First-principles data

CaSc2ZrO6 in R3, at 5 GPa; PBEsol (remark: without LO-TO splitting); highest zone-center phonon: 676 cm-1
Cu6TaVTe8 in P-4m2; PET-OMat-S (machine-learned potential) (remark: without LO-TO splitting); highest zone-center phonon: 288 cm-1
RuB2 in Pmmn; PET-OMat-S (machine-learned potential) (remark: without LO-TO splitting); highest zone-center phonon: 802 cm-1
GeN3Cl in P2_1/m; PBEsol (remark: without LO-TO splitting); highest zone-center phonon: 2147 cm-1
NaZr2SbTe2 in R-3m; HSE06 (remark: without LO-TO splitting); highest zone-center phonon: 219 cm-1
MgZn4S5 in I-4; PET-OMAD-S (machine-learned potential) (remark: without LO-TO splitting); highest zone-center phonon: 358 cm-1
Fe3Ge in Fm-3m, +2.4% uniaxial strain along [111], other dimensions held; r²SCAN (remark: without LO-TO splitting); highest zone-center phonon: 278 cm-1
RaAuSF in P4/nmm; PBEsol (remark: without LO-TO splitting); highest zone-center phonon: 269 cm-1